DFT results

| formula | system | method | remark | areal density of contacts from the film's Hf to the electrode's Ag [per nm²] | shortest length of contacts from the film's Hf to the electrode's Ag [Å] | mean length of contacts from the film's Hf to the electrode's Ag [Å] |
|---|---|---|---|---|---|---|
| a shorted capacitor of polar (Pca21) Hf0.5Zr0.5O2 (111) between Ag(111) electrodes | 6 cation planes thick, ordered alloy, fcc Ag strained to fit the film, abrupt single-domain model, polarization counted from cubic fluorite, at the interface that the polarization points away from | r²SCAN+rVV10 | not checked against measurements; the electrode is strained by up to 6.6%; an electrode reconstructed | 11.0 | 3.50 | 3.64 |